1. clean W(110), reaction HfCp2Cl2 → C10H9Cl2Hf* + H* (by C-H scission; HfCp2Cl2 = dichlorobis(cyclopentadienyl)hafnium) at a full inhibitor layer of bis(dimethylamino)dimethylsilane (bound by SiMe2(NMe2)2 → SiC4H12N* + C2H6N*; 1.3 per nm²), 1.48 nm² cell: r2SCAN+rVV10 (remark: the inhibitors move aside, over an unknown barrier) C–H distance between the reacting atoms in the transition state 1.43 angstrom, H–W distance between the reacting atoms in the transition state 2.29 angstrom, C–W distance between the reacting atoms in the transition state 2.34 angstrom
2. clean Ru(0001), reaction RuCp2 → C10H9Ru* + H* (by C-H scission; RuCp2 = bis(cyclopentadienyl)ruthenium) at a full inhibitor layer of butanal (bound by butanal → C4H7O* + ½ H2; 3.8 per nm²), less one molecule per cell,, 1.57 nm² cell: r2SCAN+rVV10 (remark: the inhibitors move aside, over an unknown barrier) C–H distance between the reacting atoms in the transition state 1.47 angstrom, H–Ru distance between the reacting atoms in the transition state 1.68 angstrom, C–Ru distance between the reacting atoms in the transition state 2.09 angstrom